Nd$_{2}$CoO$_{4}$ (I4/mmm) by HSE06 (remark: 4f levels left out) => theoretical band gap 3.39 eV
MgMoO$_{3}$ (P-1) by r2SCANh => theoretical band gap 0.91 eV